DFT results

Formula & Symmetry & Case & Method & Remark & Result & measured \\
\hline
CaCo$_{2}$P$_{2}$ (calcium cobalt phosphide) & I4/mmm & (100) face, 7.6 Å thick & r²SCAN+rVV10 & doubtful: it includes the strain energy of another functional's geometry & surface energy per unit area 1.73 J/m² & - \\
WNiLaNaO$_{6}$ & P2$_{1}$/m & - & r2SCAN & - & largest on-site spin moment 1.684 μB & - \\
Sc-Ir-Al compound ScIrAl$_{2}$ & Cmcm & (001) face, 3.5 Å thick & TM & doubtful: it includes the strain energy of another functional's geometry & surface energy per unit area 2.08 J/m² & - \\
Mg-Ag-Ga compound Mg$_{2}$AgGa$_{8}$ & P4/mmm & neutral Ga$_{\mathrm{Mg}}$ center, relative to the pure elements, supercell of 33 atoms & r²SCAN+SOC & doubtful: it includes the strain energy of another functional's geometry & energy of formation 0.78 eV & - \\
AsP$_{3}$ & R3m & neutral V$_{\mathrm{As}}$ center, 64-atom simulation cell, As-rich chemical potentials & optB88-vdW & doubtful: it includes the strain energy of another functional's geometry & energy of formation 1.76 eV & - \\
Cr-Fe compound Cr$_{5}$Fe$_{3}$ & Cmmm & - & LDA & - & total magnetic moment per atom 0.81 μB per atom & - \\
Mg-Zr-Ta compound Mg$_{5}$ZrTa$_{3}$ & Imm2 & - & r²SCAN+rVV10 & - & electronic density of states near the Fermi level (within about 0.4 eV) 0.537 states/eV per atom & - \\
Yb-Au compound YbAu$_{2}$ & I4/mmm & - & r²SCAN-L & - & electronic density of states near the Fermi level (within about 0.4 eV) 0.304 states/eV per atom & - \\
CsPdTe (cesium palladium telluride) & C2/m & - & PBEsol & without LO-TO splitting & highest-frequency Γ mode without LO–TO splitting 237 cm⁻¹ & - \\
CoCuSn4 & P4/mmm & (101) surface, 3.6 Å film & PBEsol & - & total magnetic moment per atom 0.12 μB per atom & - \\
YPdAs (yttrium palladium arsenide) & Pnma & (100) face, 13.9 Å thick & HSE06 & doubtful: it includes the strain energy of another functional's geometry & surface energy per unit area 1.45 J/m² & - \\
Sc2TiRh5B2 & P4/mbm & Se substituting for B, 1 in 8 & r2SCAN & - & energy of substitution 1.77 eV & - \\
Fe-Co-Rh-Pt compound Fe$_{8}$CoRhPt$_{2}$ & C2/m & - & r2SCAN & - & V/N 12.8 Å³ per atom & - \\
Pt-Ni-Ga compound Pt$_{4}$Ni$_{4}$Ga & I4/mmm & (110) face, 11.1 Å thick & PBEsol & - & mean nearest-neighbour (NN) spacing 2.508 Å; height difference between the highest and lowest nuclei in the film 9.063 Å; shortest interatomic distance 2.485 Å & - \\
Ca2Zn2As3 & P-1 & neutral Ca vacancy (6-fold site), 28-atom cell, from the pure elements & HSE06 & doubtful: it includes the strain energy of another functional's geometry & energy of formation 3.99 eV & - \\
Ti3C & Immm & (100) surface, 9.1 Å film & HISS & - & work function Φ 3.01 eV & - \\
Rh-Pt-In compound Rh$_{2}$PtIn & I4/mmm & (100) face, 6.0 Å thick & PET-OMAD-S (machine-learned potential) & - & surface energy per unit area 1.78 J/m² & - \\
LiBeAs & P63mc & (11-20) surface, 3.8 Å film & EV93 & - & electron affinity χ 2.40 eV & - \\
MgZrSb & P4/nmm & (001) surface, 14.7 Å film & r2SCAN & - & electronic density of states near the Fermi level (within about 0.2 eV) 0.346 states/eV per atom & - \\
TiAgCu4 & F-43m & neutral Ag-on-Cu antisite, 24-atom cell, from the pure elements & HSE06 & doubtful: it includes the strain energy of another functional's geometry & energy of formation 0.89 eV & - \\
hexagonal WSi2 & P6222 & - & optB88-vdW & - & E$_{form}$ -0.12 eV atom⁻¹ & WSi2 (I4/mmm): formation enthalpy = -0.323 eV/atom (298 K) \\
Sc$_{2}$TiMnSi$_{2}$ (scandium titanium manganese silicide) & P$\bar{4}$m2 & Cu$_{\mathrm{Mn}}$ center, 1-in-4 replacement & r2SCAN & doubtful & lattice parameter along the a axis 3.849 Å; cell length c 7.003 Å; mean distance between the dopant and its 8 nearest neighbours 2.665 Å; change in cell volume per atom -0.384 % & - \\
Heusler AlCu$_{2}$Ti & - & Fe$_{\mathrm{Ti}}$ center, 1-in-8 replacement & r2SCAN & - & energy of substitution 1.37 eV & - \\
Co3NiSe2S6 & C2/m & - & r2SCAN & doubtful: it includes the strain energy of another functional's geometry & energy of mixing ΔE$_{mix}$ (reference states: Co$_{3}$NiSe$_{8}$ and Co$_{3}$NiS$_{8}$, both in space group C2/m) 4.707 meV per atom & - \\